Computed values

amorphous SiO2 with 4.1 OH per nm², etch step (*O)2SiF2 + H2O(g) + H2O(g) → (*O)SiF2(OH) + *OH + H2O(g) (H2O breaking the Si-O back bond, with a second H2O as the proton's relay; once the site has reacted with 1 HF), at the Si that starts bonded to F at 1.57, F at 1.58, O at 1.60 and O at 1.61 Å, whose 1.61 Å bond breaks, 1.45 nm² cell
functional: HSE06-D3(BJ)//r2SCAN+rVV10
remark: one patch of a glass that a learned potential made; one site of one small amorphous model; the surface is metastable, as it has a lower form
calculated gap of the thin slab with its surface states (before the step): 7.42 eV
highest occupied level of the slab (before the step, relative to vacuum): -8.96 eV
lowest unoccupied level of the slab (before the step, relative to vacuum): -1.54 eV
calculated gap of the thin slab with its surface states (at the transition state): 7.27 eV

Si(100)-(2×1), with one F on each dimer atom, etch step (*Si)SiF3 + HCl(g) → *SiH + SiClF3(g) (HCl breaking the last Si-Si back bond; once the site has reacted with 2 F2), 1.18 nm² cell
functional: HSE06-D3(BJ)//r2SCAN+rVV10
remark: its k-points omit Γ, so the gap may be too wide; may include the relief of strain in an etched pit
calculated gap of the thin slab with its surface states (after the step, with any gaseous product gone): 2.09 eV
highest occupied level of the slab (after the step, with any gaseous product gone, relative to vacuum): -7.17 eV
lowest unoccupied level of the slab (after the step, with any gaseous product gone, relative to vacuum): -5.08 eV